First-principles data

## Ti-substituted Pca2₁ HfO₂, 6.25% of cation sites, stress-free, one quasi-random Hf30Ti2O64 cell, single domain, axis 1 the long one and 3 along the polarization as counted from fluorite
LDA results
remark: not checked against measurements
piezoelectric coefficient e33: -1.51 C/m2
piezoelectric coefficient e31: -1.57 C/m2
piezoelectric coefficient e32: -1.52 C/m2
piezoelectric coefficient e15: -0.25 C/m2
piezoelectric coefficient e24: 0.76 C/m2

## wurtzite Al₀.₇₅Sc₀.₂₅N doped with Zn on 18.8% of cation sites and charge-compensated by vacancies on 6.25% of the N sites, stress-free, one quasi-random Al27Sc12Zn9N45 cell, single domain
r2SCAN results
remark: not checked against measurements
piezoelectric coefficient e33: 2.08 C/m2
piezoelectric coefficient e31: -0.51 C/m2
piezoelectric coefficient e15: -0.20 C/m2
e31,f: -1.70 C/m2

## polar orthorhombic (Pca21) Hf0.5Zr0.5O2 with Eu on 18.8% of the cation sites and compensating vacancies on 4.69% of the O sites, stress-free, one quasi-random Hf13Zr13Eu6O61 cell, single domain, axis 1 the long one and 3 along the polarization as counted from fluorite
PBEsol results
remark: not checked against measurements; the polar phase is strongly distorted; a more distorted form of the stress-free polar phase is lower
piezoelectric coefficient e33: -0.48 C/m2
piezoelectric coefficient e31: 0.46 C/m2
piezoelectric coefficient e32: -0.38 C/m2
piezoelectric coefficient e15: 0.10 C/m2
piezoelectric coefficient e24: 0.64 C/m2

## wurtzite AlN with Ca on 8.33% of the cation sites and Hf on 8.33% of the cation sites, (0001) film at +1% biaxial strain, one quasi-random Al40Ca4Hf4N48 cell, single domain
r2SCAN results
remark: not checked against measurements
piezoelectric coefficient e33: 1.91 C/m2
piezoelectric coefficient e31: -0.57 C/m2
piezoelectric coefficient e15: -0.26 C/m2
e31,f: -1.38 C/m2

## wurtzite ZnO doped with Li on 8.33% of cation sites and charge-compensated by vacancies on 4.17% of the O sites, stress-free, one quasi-random Zn44Li4O46 cell, single domain
LDA results
remark: not checked against measurements
piezoelectric coefficient e33: 1.30 C/m2
piezoelectric coefficient e31: -0.59 C/m2
piezoelectric coefficient e15: -0.48 C/m2
e31,f: -1.25 C/m2

## polar orthorhombic (Pca21) HfO2 with Gd on 6.25% of the cation sites, Sc on 6.25% of the cation sites and compensating vacancies on 3.12% of the O sites, stress-free, one quasi-random Hf28Gd2Sc2O62 cell, single domain, axis 1 the long one and 3 along the polarization as counted from fluorite
HSE06 results
remark: not checked against measurements
piezoelectric coefficient e33: -1.02 C/m2
piezoelectric coefficient e31: -1.24 C/m2
piezoelectric coefficient e32: -1.21 C/m2
piezoelectric coefficient e15: -0.13 C/m2
piezoelectric coefficient e24: 0.50 C/m2

## polar orthorhombic (Pca21) HfO2 with N on 1.56% of the anion sites and F on 1.56% of the anion sites, stress-free, Hf32O62NF cell, single domain, axis 1 the long one and 3 along the polarization as counted from fluorite
r2SCAN results
remark: not checked against measurements
piezoelectric coefficient e33: -1.16 C/m2
piezoelectric coefficient e31: -1.78 C/m2
piezoelectric coefficient e32: -1.41 C/m2
piezoelectric coefficient e15: -0.29 C/m2
piezoelectric coefficient e24: 0.60 C/m2

## Ca-doped wurtzite ZnO with Ca on 8.33% of cation sites, (0001) film at 0% biaxial strain, one quasi-random Zn44Ca4O48 cell, single domain
r2SCAN results
remark: not checked against measurements
piezoelectric coefficient e33: 1.43 C/m2
piezoelectric coefficient e31: -0.63 C/m2
piezoelectric coefficient e15: -0.47 C/m2
e31,f: -1.48 C/m2

## Er-doped wurtzite GaN with Er on 16.7% of cation sites, stress-free, one quasi-random Ga40Er8N48 cell, single domain
r2SCAN+rVV10 results
remark: not checked against measurements
piezoelectric coefficient e33: 1.30 C/m2
piezoelectric coefficient e31: -0.55 C/m2
piezoelectric coefficient e15: -0.33 C/m2
e31,f: -1.07 C/m2

## polar orthorhombic ZrO₂ (space group Pca2_1) with 12.5% of the cations replaced by Y and 6.25% by Mo, stress-free, one quasi-random Zr26Y4Mo2O64 cell, single domain, axis 1 the long one and 3 along the polarization as counted from fluorite
LDA results
remark: not checked against measurements
piezoelectric coefficient e33: -2.01 C/m2
piezoelectric coefficient e31: -1.58 C/m2
piezoelectric coefficient e32: -1.86 C/m2
piezoelectric coefficient e15: -0.22 C/m2
piezoelectric coefficient e24: 0.81 C/m2

## polar orthorhombic (Pca21) HfO2 with N on 9.38% of the anion sites and compensating vacancies on 4.69% of the O sites, stress-free, Hf32O55N6 cell, single domain, axis 1 the long one and 3 along the polarization as counted from fluorite
PBEsol results
remark: not checked against measurements
piezoelectric coefficient e33: -0.23 C/m2
piezoelectric coefficient e31: -0.69 C/m2
piezoelectric coefficient e32: -0.85 C/m2
piezoelectric coefficient e15: 0.02 C/m2
piezoelectric coefficient e24: 0.75 C/m2

## polar orthorhombic (Pca21) HfO2 with La on 12.5% of the cation sites and compensating vacancies on 3.12% of the O sites, (001) film at 0% biaxial strain, one quasi-random Hf28La4O62 cell, single domain, axis 1 the long one and 3 along the polarization as counted from fluorite
PBEsol results
remark: not checked against measurements
piezoelectric coefficient e33: -0.64 C/m2
piezoelectric coefficient e31: -0.91 C/m2
piezoelectric coefficient e32: -1.30 C/m2
piezoelectric coefficient e15: 0.02 C/m2
piezoelectric coefficient e24: 0.54 C/m2

## Si-doped, O-deficient polar orthorhombic Pca2_1 HfO₂ with Si on 3.12% of cation sites and uncompensated vacancies on 3.12% of O sites, stress-free, one quasi-random Hf31SiO62 cell, single domain, axis 1 the long one and 3 along the polarization as counted from fluorite
PBEsol results
remark: not checked against measurements
piezoelectric coefficient e33: -1.55 C/m2
piezoelectric coefficient e31: -1.36 C/m2
piezoelectric coefficient e32: -1.22 C/m2
piezoelectric coefficient e15: -0.19 C/m2
piezoelectric coefficient e24: 0.77 C/m2

## Ge-substituted Pca2₁ Hf₀.₅Zr₀.₅O₂, 6.25% of cation sites, (111) film at -1% biaxial strain, one quasi-random Hf15Zr15Ge2O64 cell, single domain, axis 1 the long one and 3 along the polarization as counted from fluorite
r2SCAN+rVV10 results
remark: not checked against measurements
piezoelectric coefficient e33: -2.02 C/m2
piezoelectric coefficient e31: -2.32 C/m2
piezoelectric coefficient e32: -2.02 C/m2
piezoelectric coefficient e15: -0.41 C/m2
piezoelectric coefficient e24: 0.88 C/m2

## HfO₂:Sr (Pca2₁, 6.25% cation-site substitution, 3.12% of O sites vacant for charge balance), (111) film at -2% biaxial strain, one quasi-random Hf30Sr2O62 cell, single domain, axis 1 the long one and 3 along the polarization as counted from fluorite
LDA results
remark: not checked against measurements
piezoelectric coefficient e33: -1.88 C/m2
piezoelectric coefficient e31: -0.46 C/m2
piezoelectric coefficient e32: -1.73 C/m2
piezoelectric coefficient e15: 0.02 C/m2
piezoelectric coefficient e24: 0.63 C/m2

## polar orthorhombic ZrO₂ (space group Pca2_1) with 6.25% of the cations replaced by La and 6.25% by Nb, (001) film at 0% biaxial strain, one quasi-random Zr28La2Nb2O64 cell, single domain, axis 1 the long one and 3 along the polarization as counted from fluorite
r2SCAN results
remark: not checked against measurements
piezoelectric coefficient e33: -1.80 C/m2
piezoelectric coefficient e31: -2.52 C/m2
piezoelectric coefficient e32: -1.99 C/m2
piezoelectric coefficient e15: -0.37 C/m2
piezoelectric coefficient e24: 0.81 C/m2

## wurtzite Al₀.₆₇Sc₀.₃₃N co-doped with Ca (4.17% of cation sites) and Si (4.17% of cation sites), stress-free, one quasi-random Al28Sc16Si2Ca2N48 cell, single domain
r2SCAN+rVV10 results
remark: not checked against measurements
piezoelectric coefficient e33: 2.37 C/m2
piezoelectric coefficient e31: -0.66 C/m2
piezoelectric coefficient e15: -0.29 C/m2
e31,f: -2.17 C/m2

## polar orthorhombic (Pca21) Hf0.5Zr0.5O2 with Al on 6.25% of the cation sites, Ge on 3.12% of the cation sites and compensating vacancies on 1.56% of the O sites, stress-free, one quasi-random Zr15Hf14Al2GeO63 cell, single domain, axis 1 the long one and 3 along the polarization as counted from fluorite
r2SCAN results
remark: not checked against measurements
piezoelectric coefficient e33: -1.50 C/m2
piezoelectric coefficient e31: -2.24 C/m2
piezoelectric coefficient e32: -1.73 C/m2
piezoelectric coefficient e15: -0.33 C/m2
piezoelectric coefficient e24: 0.91 C/m2

## Pca21-phase ZrO₂ in which Ge fills adjacent cation planes normal to b in turn, on 6.25% of the cation sites, stress-free, Zr30Ge2O64 cell, single domain, axis 1 the long one and 3 along the polarization as counted from fluorite
r2SCAN+rVV10 results
remark: not checked against measurements
piezoelectric coefficient e33: -2.27 C/m2
piezoelectric coefficient e31: -1.84 C/m2
piezoelectric coefficient e32: -2.57 C/m2
piezoelectric coefficient e15: -0.40 C/m2
piezoelectric coefficient e24: 0.79 C/m2

## wurtzite AlN with Nd on 8.33% of the cation sites, stress-free, one quasi-random Al44Nd4N48 cell, single domain
LDA results
remark: not checked against measurements
piezoelectric coefficient e33: 1.69 C/m2
piezoelectric coefficient e31: -0.67 C/m2
piezoelectric coefficient e15: -0.43 C/m2
e31,f: -1.28 C/m2

## Ca/O co-substituted wurtzite Al₀.₇₅Sc₀.₂₅N (2.08% of cation sites Ca, 2.08% of anion sites O), stress-free, one quasi-random Al35Sc12CaN47O cell, single domain
HSE06 results
remark: not checked against measurements
piezoelectric coefficient e33: 2.31 C/m2
piezoelectric coefficient e31: -0.72 C/m2
piezoelectric coefficient e15: -0.29 C/m2
e31,f: -1.97 C/m2

## Ce-substituted Pca2₁ HfO₂, 6.25% of cation sites, (111) film at +3% biaxial strain, one quasi-random Hf30Ce2O64 cell, single domain, axis 1 the long one and 3 along the polarization as counted from fluorite
r2SCAN results
remark: not checked against measurements; functionals disagree widely
piezoelectric coefficient e33: -2.71 C/m2

## polar orthorhombic (Pca21) Hf0.5Zr0.5O2 with Sn on 6.25% of the cation sites and uncompensated vacancies on 1.56% of the O sites, stress-free, one quasi-random Hf15Zr15Sn2O63 cell, single domain, axis 1 the long one and 3 along the polarization as counted from fluorite
LDA results
remark: not checked against measurements
piezoelectric coefficient e33: -1.57 C/m2
piezoelectric coefficient e31: -1.46 C/m2
piezoelectric coefficient e32: -1.66 C/m2
piezoelectric coefficient e15: -0.21 C/m2
piezoelectric coefficient e24: 0.70 C/m2

## polar orthorhombic (Pca21) ZrO2 with Y on 12.5% of the cation sites and W on 6.25% of the cation sites, stress-free, one quasi-random Zr26Y4W2O64 cell, single domain, axis 1 the long one and 3 along the polarization as counted from fluorite
LDA results
remark: not checked against measurements
piezoelectric coefficient e33: -1.95 C/m2
piezoelectric coefficient e31: -1.51 C/m2
piezoelectric coefficient e32: -1.78 C/m2
piezoelectric coefficient e15: -0.19 C/m2
piezoelectric coefficient e24: 0.77 C/m2